compound	system	theory	remark	reactive chemisorption energy, gas-phase reference (negative = exothermic) [eV]
CF3COOH adsorbed on amorphous Al2O3 with 7.2 OH per nm²	coverage 0.90 per nm², reacted: split into C2O2F3 (on Al) and H (on O), 1 O-H bond opened	rev-vdW-DF2//r²SCAN+rVV10	not checked against measurements; one small patch, and a learned potential made the glass; the surface is metastable, as it has a lower form; other products may be lower	-1.55
SiMe3Cl adsorbed on bare anatase TiO2(101)	coverage 0.86 per nm², reacted: split into SiC3H9 (on O) and Cl (on Ti), 1 Si-Cl bond opened	HSE06-D3//r²SCAN+rVV10	not checked against measurements; other products may be lower	-1.51